{"compound": "SiMe3(OEt) adsorbed on Co(0001), with a full layer of H in fcc hollows", "system": "molecular adsorbate, areal density 1.19 nm⁻²", "method": "r2SCAN+rVV10", "remark": "not checked against measurements", "adsorption energy (negative if bound) [eV]": -0.57}
{"compound": "Al(CH3)3 on the Al/Ni-terminated (110) surface of NiAl", "method": "r2SCAN+rVV10//rev-vdW-DF2", "remark": "the same calculation in rev-vdW-DF2 missed its lab check", "adsorption energy (negative if bound) [eV]": -1.08, "formation energy (against Al(s), CH4(g) and H2(g)) [eV]": 1.09}
{"compound": "N2H4/AlN(10-10), clean surface", "system": "molecular adsorbate, areal density 1.08 nm⁻²", "method": "r2SCAN+rVV10", "remark": "not checked against measurements", "adsorption energy (negative if bound) [eV]": -2.68}
{"compound": "RuCp2 adsorbed on Ru(10-15)", "method": "rev-vdW-DF2", "remark": "this method missed its lab check; some starts fell apart, so it may be short-lived", "adsorption energy (negative if bound) [eV]": -3.43, "formation energy (against Ru(s), CH4(g) and H2(g)) [eV]": 8.54}
{"compound": "octafluorocyclobutane adsorbed on bare Ir(111)", "system": "molecular adsorbate, areal density 0.98 nm⁻²", "method": "r2SCAN+rVV10", "remark": "this method missed its lab check", "adsorption energy (negative if bound) [eV]": -0.46}
{"compound": "NF3/α-cristobalite SiO2(101), surface groups: 2.4 OSiMe3 nm⁻² + 2.4 OH nm⁻²", "system": "molecular adsorbate, areal density 0.61 nm⁻²", "method": "r2SCAN+rVV10", "remark": "not checked against measurements; one of several forms of this termination; at best metastable, as a reacted form is lower in r2SCAN+rVV10", "adsorption energy (negative if bound) [eV]": -0.31}
{"compound": "acetylacetone (enol) adsorbed on β-Si3N4(0001) with 6.0 F and 6.0 NH per nm²", "system": "molecular adsorbate, areal density 0.67 nm⁻²", "method": "RPBE-D3//r2SCAN+rVV10", "remark": "not checked against measurements", "adsorption energy (negative if bound) [eV]": -0.53}
{"compound": "MeNH2 adsorbed on bare monoclinic ZrO2(-111)", "system": "molecular adsorbate, areal density 0.75 nm⁻²", "method": "r2SCAN+rVV10", "adsorption energy (negative if bound) [eV]": -1.49}
{"compound": "MoOCl4 on the (110) surface of molybdenum precovered with 10.7 NH species per nm²", "system": "slab area 1.12 × 10⁻¹⁴ cm² per cell", "method": "r2SCAN+rVV10//rev-vdW-DF2", "remark": "the same calculation in rev-vdW-DF2 missed its lab check on clean surfaces; the layer rearranges into a higher form than its reference, and a lower one may exist", "adsorption energy (negative if bound) [eV]": -4.04}
{"compound": "SiMe3(NMe2) adsorbed on bare anatase TiO2(101)", "system": "molecular adsorbate, areal density 0.86 nm⁻²", "method": "HSE06-D3//r2SCAN+rVV10", "remark": "not checked against measurements", "adsorption energy (negative if bound) [eV]": -1.37}
{"compound": "ZnMe2 adsorbed on hydroxylated α-Al2O3(0001), with 15.3 bridging OH per nm²", "system": "molecular adsorbate, areal density 0.73 nm⁻²", "method": "rev-vdW-DF2//r2SCAN+rVV10", "remark": "not checked against measurements", "adsorption energy (negative if bound) [eV]": -0.55}
{"compound": "acetic acid adsorbed on fluorinated monoclinic HfO2(-111), with 18.3 F per nm²", "system": "molecular adsorbate, areal density 0.76 nm⁻²", "method": "RPBE-D3//r2SCAN+rVV10", "remark": "not checked against measurements; the surface is metastable, as it has a lower form; a bond of the surface opens", "adsorption energy (negative if bound) [eV]": -0.94}
{"compound": "SnCl4/TiN(100), clean surface", "system": "molecular adsorbate, areal density 0.86 nm⁻²", "method": "r2SCAN+rVV10", "remark": "this method missed its lab check", "adsorption energy (negative if bound) [eV]": -5.28}
{"compound": "MeOH adsorbed on amorphous Si2N2O with 1.7 NH2, 3.4 OH and 3.4 NH per nm²", "system": "molecular adsorbate, areal density 0.85 nm⁻²", "method": "rev-vdW-DF2//r2SCAN+rVV10", "remark": "not checked against measurements; one small patch, and a learned potential made the glass; the surface is metastable, as it has a lower form", "adsorption energy (negative if bound) [eV]": -0.92}
{"compound": "cyclo[CH(SiCl3)CHCHCHCH] adsorbed on Sc/Si-terminated ScSi(010) (axes c < a < b)", "method": "RPBE//rev-vdW-DF2", "remark": "the same calculation in rev-vdW-DF2 missed its lab check; some starts fell apart, so it may be short-lived", "adsorption energy (negative if bound) [eV]": -0.27, "formation energy (against HCl(g), SiH4(g), CH4(g) and H2(g)) [eV]": 4.24}
{"compound": "CO2 on the unpassivated (111) face of bixbyite-phase In2O3", "system": "molecular adsorbate, areal density 0.56 nm⁻²", "method": "RPBE-D3//r2SCAN+rVV10", "adsorption energy (negative if bound) [eV]": -0.20}